Simulation summary

Formula & Symmetry & Case & Functional & Remark & Result \\
\hline
NiSi2 & Fm-3m & H in an interstitial position (H_i), additional low-energy H_i geometry, neighbors Ni ×1 and Si ×2, nearest perfect-crystal Si site 1.39 Å away & RPBE on rescaled r²SCAN geometries & not checked against measurements & E − E_ref (no ZPE, ref. = most stable site in r2SCAN, with H adjacent to 8 Si + 6 Ni) 0.04 eV \\
CoAl & Pm-3m & P in an interstitial position (P_i), a further low-energy defect structure, host Co shifted out of lattice positions, 3 Co and 2 Al around the P atom, which lies 1.03 Å from the closest ideal Co site & PBEsol on rescaled r²SCAN geometries & not checked against measurements; run without spin, though r2SCAN would give the crystal moments; the small cell strains the interstitial, raising its energy & E − E_ref (no ZPE, ref. = most stable site in r2SCAN, with P adjacent to 4 Co + 4 Al) 0.14 eV \\
NiSi & Pnma & interstitial O, another low site, O next to 3 Si, host Ni displaced off the lattice sites, 1.17 Å from the nearest ideal Ni site & r²SCAN+rVV10 on rescaled r²SCAN geometries & not checked against measurements & E − E_ref (no ZPE, ref. = most stable site in r2SCAN, with O adjacent to 1 Si + 3 Ni) 0.01 eV \\
Ta2N & P-31m & S in an interstitial position (S_i), alternative low-energy S site with 6 Ta + 1 N neighbours, host N atoms pushed off their lattice sites, 2.07 Å from the closest ideal Ta site & r²SCAN+rVV10 on rescaled r²SCAN geometries & not checked against measurements; the lowest interstitial has a host atom off its site, which may take a high barrier to reach & E − E_ref (no ZPE, ref. = most stable site in r2SCAN, with S adjacent to 6 Ta + 1 N and host N moved off-lattice) 0.05 eV \\
Ni2Si & Pnma & S in an interstitial position (S_i), secondary low-lying site, S bonded to 4 Ni and 2 Si, Si sublattice distorted off its ideal sites, 1.04 Å from the nearest unrelaxed Si site & r²SCAN+rVV10 on rescaled r²SCAN geometries & not checked against measurements; the small cell strains the interstitial, raising its energy & E − E_ref (no ZPE, ref. = most stable site in r2SCAN, with S adjacent to 4 Ni + 2 Si) 0.16 eV \\
Ni3Si & Pm-3m & interstitial Cl, another low site, Cl next to 6 Ni, host Ni displaced off the lattice sites, 1.15 Å from the nearest ideal Ni site & PBEsol on rescaled r²SCAN geometries & not checked against measurements; the small cell strains the interstitial, raising its energy & relative energy E_rel with respect to the site most favoured by r2SCAN (Cl with 6 neighbouring Ni, no zero-point correction) 0.11 eV \\
NbC & Fm-3m & interstitial O, another low site, O takes a site of C and pushes that atom out, O next to 6 Nb and 1 C, host C displaced off the lattice sites, 0.36 Å from the nearest ideal C site & r²SCAN+rVV10 on rescaled r²SCAN geometries & not checked against measurements & E − E_ref (no ZPE, ref. = most stable site in r2SCAN, with O adjacent to 6 Nb + 1 C and host C moved off-lattice) 0.09 eV \\